We ran r²SCAN+U on GeW2O6 in P21/c and found that its volumetric mass density is 9.08 g/cm3 and its decomposition energy ΔEd (compound minus competing phases) is 25 meV/atom.

We ran r²SCAN+rVV10 on Ca4SbBr5 in C2/m and found that its volumetric mass density is 3.48 g/cm3, its decomposition energy ΔEd (compound minus competing phases) is 15 meV/atom and its cohesive energy of the solid is 3.94 eV/atom.

We ran DFT (r2SCAN) on MgNi2Pb in Fm-3m and found that its volumetric mass density is 9.58 g/cm3, its decomposition energy ΔEd (compound minus competing phases) is 147 meV/atom, its cohesive energy of the solid is 3.44 eV/atom and its Fermi-level density of states is 0.52 per eV per atom.

We ran DFT (r2SCAN) on Ba3GaN3 in P63/m and found that its volumetric mass density is 5.43 g/cm3, its decomposition energy ΔEd (compound minus competing phases) is -10 meV/atom and its cohesive energy of the solid is 4.03 eV/atom.

When La7Mg2N8 in R-3m is calculated with DFT (r2SCAN), the volumetric mass density is 6.26 g/cm3, the decomposition energy ΔEd (compound minus competing phases) is 181 meV/atom, the cohesive energy of the solid is 5.29 eV/atom and the Fermi-level density of states is 0.14 per eV per atom.

When Sc7As5Te2 in R-3m is calculated with DFT (PBEsol), the volumetric mass density is 5.33 g/cm3, the decomposition energy ΔEd (compound minus competing phases) is 0 meV/atom and the Fermi-level density of states is 0.24 per eV per atom.

We ran DFT (r2SCAN) on Mg3TaO2N2 in R-3m and found that its volumetric mass density is 6.62 g/cm3, its decomposition energy ΔEd (compound minus competing phases) is 57 meV/atom, its cohesive energy of the solid is 5.65 eV/atom and its Fermi-level density of states is 0.12 per eV per atom.

We ran DFT (r2SCAN) on La2Ni2I in C2 and found that its volumetric mass density is 6.58 g/cm3, its decomposition energy ΔEd (compound minus competing phases) is -71 meV/atom, its cohesive energy of the solid is 4.47 eV/atom and its Fermi-level density of states is 0.65 per eV per atom.

We ran DFT (r2SCAN) on PbSc3Te6 in R-3 and found that its volumetric mass density is 5.73 g/cm3, its decomposition energy ΔEd (compound minus competing phases) is 74 meV/atom, its cohesive energy of the solid is 3.95 eV/atom and its Fermi-level density of states is 0.34 per eV per atom.

We ran r²SCAN+D4 on YBi2Se4 in R-3m and found that its volumetric mass density is 6.63 g/cm3, its decomposition energy ΔEd (compound minus competing phases) is 155 meV/atom and its Fermi-level density of states is 0.51 per eV per atom.

When Mg3InGaTe4 in I-4m2 is calculated with r²SCAN+rVV10, the volumetric mass density is 4.28 g/cm3, the cohesive energy of the solid is 3.09 eV/atom and the Fermi-level density of states is 0.017 per eV per atom.

We ran r²SCAN+D4 on Mo4P3Te2 in P63/mmc and found that its volumetric mass density is 7.63 g/cm3, its decomposition energy ΔEd (compound minus competing phases) is 47 meV/atom and its Fermi-level density of states is 0.29 per eV per atom.

We ran DFT (r2SCAN) on AgZn3 in Pm-3m and found that its volumetric mass density is 8.54 g/cm3, its decomposition energy ΔEd (compound minus competing phases) is 44 meV/atom, its cohesive energy of the solid is 1.82 eV/atom and its Fermi-level density of states is 0.26 per eV per atom.

When ZrMo2O8 (zirconium molybdate) in C2/m is calculated with vdW-DF3-opt2, the volumetric mass density is 4.19 g/cm3 and the decomposition energy ΔEd (compound minus competing phases) is 21 meV/atom. In experiments on ZrMo2O8 (phase not stated), the density is 3.9 g/cm³.

When γ-tellurium dioxide is calculated with DFT (r2SCAN), the volumetric mass density is 5.58 g/cm3, the decomposition energy ΔEd (compound minus competing phases) is -64 meV/atom and the cohesive energy of the solid is 3.71 eV/atom. In the lab, TeO2 (P41212) shows a cohesive energy of 3.57 eV per atom (heats of formation). In the lab, TeO2 (α, P41212) shows a density of 6.02 g/cm³.

We ran DFT (r2SCAN) on TlInSe2 (thallium indium diselenide) in R3m and found that its volumetric mass density is 7.27 g/cm3, its decomposition energy ΔEd (compound minus competing phases) is 27 meV/atom and its cohesive energy of the solid is 3.03 eV/atom. Experiment gives TlInSe2 (tetragonal, I4/mcm) a density of 7.18 g/cm³ (single crystal, 293 K).

We ran DFT (r2SCAN) on TiTa4Fe6Sb5 in R3m and found that its volumetric mass density is 10.85 g/cm3, its decomposition energy ΔEd (compound minus competing phases) is 72 meV/atom and its cohesive energy of the solid is 4.97 eV/atom.

When BaCaMgCd6P6 in P312 is calculated with DFT (r2SCAN), the volumetric mass density is 5.09 g/cm3, the decomposition energy ΔEd (compound minus competing phases) is 60 meV/atom and the cohesive energy of the solid is 2.73 eV/atom.

We ran DFT (r2SCAN) on Ba2BiAlTe3Se2 in P2_1/c and found that its volumetric mass density is 5.55 g/cm3, its decomposition energy ΔEd (compound minus competing phases) is 35 meV/atom and its cohesive energy of the solid is 3.77 eV/atom.

When HfMo6S8 in P-1 is calculated with DFT (r2SCAN), the volumetric mass density is 5.87 g/cm3 and the cohesive energy of the solid is 5.23 eV/atom.

When Co3Al2Ge in P-3m1 is calculated with r²SCAN+rVV10, the volumetric mass density is 7.40 g/cm3, the decomposition energy ΔEd (compound minus competing phases) is 26 meV/atom, the cohesive energy of the solid is 4.79 eV/atom and the Fermi-level density of states is 0.32 per eV per atom.

We ran DFT (r2SCAN) on LaAlS3 in Pnma and found that its volumetric mass density is 4.34 g/cm3, its decomposition energy ΔEd (compound minus competing phases) is 47 meV/atom and its cohesive energy of the solid is 5.15 eV/atom.

We ran DFT (r2SCAN) on Nb3Sb2Te5 in I-43m and found that its volumetric mass density is 7.96 g/cm3, its decomposition energy ΔEd (compound minus competing phases) is 6 meV/atom and its cohesive energy of the solid is 4.04 eV/atom.

When YHfN2 in Pmmn is calculated with DFT (r2SCAN), the volumetric mass density is 9.50 g/cm3, the decomposition energy ΔEd (compound minus competing phases) is 34 meV/atom, the cohesive energy of the solid is 6.96 eV/atom and the Fermi-level density of states is 0.21 per eV per atom.

We ran revTPSS on Os2Ir3 in R-3m and found that its volumetric mass density is 22.75 g/cm3 and its Fermi-level density of states is 0.79 per eV per atom.

When BiTiSe2 in R-3m is calculated with r²SCAN+rVV10, the volumetric mass density is 7.10 g/cm3, the decomposition energy ΔEd (compound minus competing phases) is 66 meV/atom, the cohesive energy of the solid is 4.13 eV/atom and the Fermi-level density of states is 0.53 per eV per atom.

We ran vdW-DF-cx on Mo2Re2N in R-3m and found that its volumetric mass density is 14.83 g/cm3, its decomposition energy ΔEd (compound minus competing phases) is 59 meV/atom and its Fermi-level density of states is 0.57 per eV per atom.

When RbSn16Si3Sb3 in R3m is calculated with DFT (r2SCAN), the volumetric mass density is 5.04 g/cm3, the decomposition energy ΔEd (compound minus competing phases) is 172 meV/atom and the cohesive energy of the solid is 3.14 eV/atom.

When Pd2Cu3 in P4/m is calculated with DFT (r2SCAN), the volumetric mass density is 10.41 g/cm3, the decomposition energy ΔEd (compound minus competing phases) is 1 meV/atom, the cohesive energy of the solid is 4.09 eV/atom and the Fermi-level density of states is 0.24 per eV per atom.

When HgNi3O2(TeO3)2 in R-3m is calculated with r²SCAN+U, the volumetric mass density is 6.75 g/cm3 and the decomposition energy ΔEd (compound minus competing phases) is 52 meV/atom.

When Ag2CdGeTe4 in I-42m is calculated with DFT (r2SCAN), the volumetric mass density is 5.86 g/cm3, the decomposition energy ΔEd (compound minus competing phases) is 1 meV/atom and the cohesive energy of the solid is 2.68 eV/atom.

When Cu5Zn3FeS9 in P31m is calculated with DFT (r2SCAN), the volumetric mass density is 4.34 g/cm3, the decomposition energy ΔEd (compound minus competing phases) is 37 meV/atom, the cohesive energy of the solid is 3.60 eV/atom and the Fermi-level density of states is 0.52 per eV per atom.